Calculations on a surface Ti atom (bonded to 5 O, and to F of the adsorbate; 1.3 Å below the adsorbate-free surface's top heavy atom; one of 2 alike) beside reacted F2 (split into 2 × F (on Ti)) on hydroxylated anatase TiO2(001), with 4.7 terminal OH per nm² (coverage 0.78 per nm²) with PBEsol ΔSCF on r2SCAN+rVV10 geometries (remark: its lab check passed, but had no case like this; the real surface's full reconstruction is left out; other products may be lower; less sure for a transition metal in a compound) yield a core-level Ti 2p3/2 binding-energy shift (relative to the substrate's own line) of 0.02 eV.